First-principles data

With DD-PBE0 on HSE06 geometries, we obtain for the Si_Hf–N_i pair in monoclinic HfO2 (P21/c) (charge 0, spin 1/2, about C1 symmetry, nucleus: Hf with 7 O at 2.00 to 2.19 Å, 3.07 Å from the atom with the most spin) (remark: this charge is never the stable one; the isotropic part lacks core polarization) an isotropic ¹⁷⁷Hf hyperfine coupling a of 20.0 MHz and an axial ¹⁷⁷Hf hyperfine coupling b (A∥ = a + 2b) of 2.56 MHz.